formula & symmetry & theory & result \\
\hline
RbRaNbS$_4$ & No. 11 & r2SCAN+rVV10 & distance to the convex hull 0.0 meV/atom; cohesive energy 4.73 eV/atom; density 4.02 g/cm^3; spin-orbit-corrected formation energy per atom -1.649 eV/atom \\
AcZnIO$_6$ & No. 149 & r2SCAN & distance to the convex hull 0.0 meV/atom; cohesive energy 4.29 eV/atom; density 6.65 g/cm^3; spin-orbit-corrected formation energy per atom -1.688 eV/atom \\
Pb$_4$GaSb$_3$O$_{13}$ & No. 160 & r2SCAN & density of states effective mass for electrons 0.29 m₀; effective density of states in the conduction band at 300 K 3.8e+18 cm^-3; energy difference between the first and second conduction bands 1.22 eV; valence-band hole effective mass 3.5 m₀; valence band DOS mass 10 m₀; valence-band effective DOS at 300 K 8.5e+20 cm^-3 \\
CuAg$_2$Au$_6$ & No. 12 & r2SCAN & ε$_2$ at 3 eV excluding the intraband (Drude) term 6.3; ε$_2$ at 5 eV excluding the intraband (Drude) term 4.5 \\
Th4GeAsSe2 & P2/m & r2SCAN+rVV10 & heat of formation -1.55 eV/atom \\
CaYRu2Si4 & Pm & r2SCAN & C11 234 GPa; C12 94.9 GPa; C13 69.5 GPa; C22 180 GPa; C23 92.1 GPa; C33 222 GPa \\
Sr3Zn4Sn2 & C2/m & r2SCAN & unscreened Drude plasma frequency ħω_p 3.20 eV; minimum unscreened plasma energy over polarizations 2.56 eV; lowest volume plasmon energy E$_p$ 11.28 eV; plasmonic FOM (−Re ε/Im ε) at 633 nm 0.34; solar absorptance of an opaque sample 46 %; visible light transmittance of a 10 nm film 35 % \\
La$_2$Cu$_3$Ga$_2$ & No. 12 & r2SCAN & small-sphere absorption in water over the 400–700 nm range 22 μm²/μm³; small-sphere absorption in water over the 700–1350 nm range 4.8 μm²/μm³ \\
RbAgPtCl6 & P312 & r2SCAN & r2SCAN-calculated gap in the absence of spin-orbit effects 1.52 eV \\
Y$_3$RhIr$_2$ZnIn$_2$ & No. 38 & r2SCAN & L* 77; a* value 2; CIELAB b* 0.00; C* 2 \\
Hf$_2$Mn$_5$B$_4$ & No. 69 & r2SCAN & hafnium electric field gradient (V$_{zz}$) -5.43 ×10²¹ V/m²; electric field gradient asymmetry η at the hafnium nucleus 0.39; magnitude of the Hf quadrupole coupling constant 443 MHz; maximum hafnium nuclear quadrupole resonance (NQR) frequency 93.4 MHz; boron electric field gradient (V$_{zz}$) 1.31 ×10²¹ V/m²; electric field gradient asymmetry η at the boron nucleus 0.96 \\
SnTe2 & Pbca & r2SCAN+rVV10 & DOS at E$_F$ with SOC 0.23 per eV per atom \\
Zr2Ni2Cu2GaAl & P-4m2 & r2SCAN & Drude plasma frequency 3.38 eV; r.m.s. Fermi speed 4.10 ×10⁵ m/s; resistivity–mean free path product (ρλ) 18.2 ×10⁻¹⁶ Ω m²; plasma frequency along the direction where it is lowest 3.37 eV; largest principal plasma frequency 3.40 eV; resistivity × MFP along the best axis 18.1 ×10⁻¹⁶ Ω m² \\
CuF2 & Cmmm & r2SCAN & m*$_h$,a 2.8 m₀; m$_h$* along b 3.5 m₀; c-axis hole effective mass 6.6 m₀ \\
Y$_3$Pt$_4$Ge$_4$ & No. 71 & r2SCAN & average interband ε₂ between 800 and 2500 nm 15 \\
TlAuPuSe3 & Cmcm & r2SCAN+rVV10 & Tl 6s electron count per atom (filled states) 1.9; normalized first moment of the occupied Tl 6s projected density of states about the VBM -4.67 eV; Tl 6p electron count per atom (filled states) 0.9; Au 5d electron count per atom (filled states) 9.5; normalized first moment of the occupied Au 5d projected density of states about the VBM -4.01 eV; Pu 6d electron count per atom (filled states) 2.4 \\
Sr$_2$InSn$_6$ & No. 71 & r2SCAN & average interband ε₂ between 800 and 2500 nm 19 \\
Ni6Cu5Sb & P2/m & r2SCAN & ρλ product along the least favorable axis 14.9 ×10⁻¹⁶ Ω m² \\
CoTiV4O12 & C2 & r2SCAN+U & Pugh's ratio B/G 1.62; longitudinal sound velocity 5.46 km/s; transverse elastic wave velocity v$_t$ 3.18 km/s; v$_m$ 3.52 km/s; Debye temperature T$_D$ 441 K; minimum lattice thermal conductivity κ$_{min}$ 1.2 W/m·K \\
Sn2AsTe & R-3m & r2SCAN+rVV10 & N(E$_F$) 0.54 per eV per atom \\
Ba$_2$FeRhO$_6$ & No. 225 & r2SCAN+U & reflectance at a wavelength of 450 nm 23 %; reflectance at a wavelength of 550 nm 16 %; reflectance at a wavelength of 633 nm 26 %; reflectance at a wavelength of 650 nm 27 % \\
C$_8$H$_5$F & No. 14 & r2SCAN+rVV10 & cell volume per atom 10.4 Å3/atom \\
MgZrPd$_2$Ag$_2$In$_2$ & No. 115 & r2SCAN & unscreened Drude plasma frequency ħω_p 4.18 eV; minimum unscreened plasma energy over polarizations 3.70 eV; lowest volume plasmon energy E$_p$ 11.87 eV; plasmonic FOM (−Re ε/Im ε) at 633 nm 0.21; solar absorptance of an opaque sample 43 %; visible light transmittance of a 10 nm film 33 % \\
YCrSb$_3$ & No. 57 & r2SCAN & DOS at E$_F$ with SOC 0.40 per eV per atom \\
ScHf$_2$Pd$_4$Ge$_4$ & No. 71 & r2SCAN & N(E$_F$) 0.45 per eV per atom \\
InAsO$_3$ & No. 62 & r2SCAN shifted to the HSE06 gap & refractive index extrapolated to infinite wavelength 2.12; optical dielectric constant 4.49; refractive index n (λ = 589 nm) 2.18; birefringence in the long-wavelength limit 0.057; double refraction for 589 nm light 0.053; reciprocal dispersive power 23 \\
Sr$_2$Pd$_4$AlGe$_3$ & No. 115 & r2SCAN & wavelength of the reflectance dip 720 nm; dip reflectance 66 % \\
BiSe2 & C2/m & r2SCAN+rVV10 & C46 -2.5 GPa \\
LaCeAsO2 & I4mm & r2SCAN shifted to the HSE06 gap & computed blueshift of the absorption onset from the bandgap 0.02 eV; direct absorption edge (α = 10 μm⁻¹) 0.74 eV; α at 589 nm (direct transitions only) 44 per μm; theoretical maximum power conversion efficiency of a 0.5 μm thick solar cell from direct absorption 16.2 % \\
Ru$_5$Zn$_2$B$_4$ & No. 55 & r2SCAN & average interband ε₂ between 800 and 2500 nm 21 \\
Ca$_3$Pd$_2$Ag & No. 123 & r2SCAN & real permittivity ε′ at 633 nm -12; Im(ε) at 633 nm 6.6 \\
Zr$_4$Ru$_5$In & No. 123 & r2SCAN & ρλ product along the least favorable axis 33.9 ×10⁻¹⁶ Ω m² \\